Compound  System  Functional  Remark  Result
oxidative addition reaction RhCl(CO) + CH3CH2I → Rh(C2H5)ClI(CO) in the gas phase  -  ωB97M-V//ωB97X-D3(BJ)  -  Eckart tunnelling factor κ for the highest singlet-path TS at 100 °C 1; Eckart tunnelling factor κ for the highest singlet-path TS at 200 °C 1; Eckart tunnelling factor κ for the highest singlet-path TS at 300 °C 1; Eckart tunnelling factor κ for the highest singlet-path TS at 400 °C 1
SiO2 on (110)-oriented Si  Si atom (bonded to 4 O at 1.58 to 1.74 Å; 2.3 Å from the defect's centre; 3.3 Å into the amorphous SiO2 from the interface) at interstitial H (charge +1; 4.3 Å into the amorphous SiO2 from the interface) in a stack  r²SCAN ΔSCF on HSE06 geometries  atoms' shifts narrowly missed their lab check; one small model of the interface; the frozen core made Si's shifts 12% too large in test molecules  Si 2p binding energy shift with respect to the same atom without the defect 1.55 eV